Calculated properties

Calculations on SiSn (space group F-43m) with GW (G₀W₀@LDA) yield a calculated smallest direct gap of 1.066 eV.
Calculations on NiZnSn2 intermetallic (space group P-3m1) (-3% (0001) biaxial strain, out-of-plane dimension fixed) with DFT-PBE (remark: doubtful) yield an energy relative to the unstrained cell of 21.64 meV/atom.
Calculations on Na2La2Si3O10 (space group I4/mmm) with DFT (r2SCAN) yield a mean electron mass of 1.24 electron masses.
Calculations on silver copper sulfide (AgCuS) (space group P4/nmm) (12 GPa) with LAK (remark: doubtful) yield a density of states within about 0.2 eV of the Fermi level of 0.021 states/eV per atom.
Calculations on La2MoN2O2 (space group P-6m2) (3 GPa) with DFT-PBEsol yield a volume of 14.5 Å³ per atom.
Calculations on NbSiC2 (space group Cm) with rVV10 yield a calculated band gap of 0.00 eV.
Calculations on a 2D slab of InGaSSe (both in-plane lattice constants changed by -1%) with HSE06@PBE yield an electron affinity of 4.07 eV.
Calculations on tellurium-I with PBE+D3 yield a lowest optical phonon at the zone centre (negative if imaginary) of 79.36 cm⁻¹.